- Hf2MoPd (Fm-3m): PET-OMAD-S (machine-learned potential) (remark: without LO-TO splitting) highest zone-center phonon frequency 181 cm⁻¹